Computed values

rhombohedral FrIBr2 (R-3m)
functional: r²SCAN+rVV10
electrons per atom (filled shells, I 5p): 4.9
band centre from the valence band top (filled shells, I 5p): -1.85 eV
electrons per atom (filled shells, Br 4p): 5.5
band centre from the valence band top (filled shells, Br 4p): -1.72 eV